First-principles data

β-Li3PO4 (space group Pmn21), +2.4% uniaxial strain along [001] | PBE | longest Li bond length in the first coordination shell: 2.048 Å | average Poisson strain: -0.460 %